Calculated properties

Calculations on GeO2Sn (Pnma) with LDA (remark: doubtful: it includes the strain energy of another functional's geometry) yield a heat of formation of -1.40 eV/atom.
Calculations on As2NbTa (Imm2) (+1% biaxial strain in the (001) plane) with optB88-vdW yield a total energy per atom referenced to zero strain of 3.306 meV per atom and an average in-plane normal stress (+ tensile, − compressive) of 2.953 GPa.